Calculated properties

compound; functional; remark; result
film of F-43m GaAs(110) on I-42d ZnSnAs2(110); r2SCAN+rVV10; -; "work of separation 1.61 J/m2; shortest interatomic distance across the interface 2.44 Å; interface dipole 0.02 eV"
F-43m GaSb(100)/I-42d ZnSnAs2(100) heterointerface, lattice match 3; r2SCAN+rVV10 with HSE06 band edges; not checked against measurements; "ΔE_v (GaSb relative to ZnSnAs2) 0.32 eV; ΔE_c (GaSb relative to ZnSnAs2) 0.30 eV"
Ba0.5Sr0.5ZrO3/PbSnO3 on LaInO3(001); a dielectric-dependent hybrid + SOC; this method failed a lab check: barrier for electrons; ΔE_c (PbSnO3 relative to Ba0.5Sr0.5ZrO3) -1.685 eV
Mo2C on an InGaP2(110) substrate; r²SCAN; -; interfacial energy 1.45 J/m2